Simulation summary

According to ωB97M-V//r2SCAN+rVV10, the reaction Mo(CO)6 → MoC6O6* (in which its C bonds to the surface's O) on clean a-HfO2 surface (1.19 nm² cell) (remark: not checked against measurements; one patch of a glass that a learned potential made) has a final-state energy with products adsorbed, relative to reactants at infinite separation of -1.23 eV.